DFT results

NaCl-type GaN with Sc substituting 12.5% of the cations (stress-free, one quasi-random Ga42Sc6N48 cell) was studied in HSE06 on r2SCAN+rVV10 geometries (remark: this method missed its lab check), where its calculated band gap (counting any defect levels) equals 2.4 eV. Within HSE06 on r2SCAN+rVV10 geometries, monoclinic (P21/c) ZrO2 with La on 12.5% of the cation sites and compensating vacancies on 3.12% of the O sites (clamped to the polar phase's (001) plane at +2% biaxial strain, in its own lowest orientation, one quasi-random Zr28La4O62 cell) (remark: not checked against measurements) is found to have a calculated band gap (counting any defect levels) of 5.1 eV.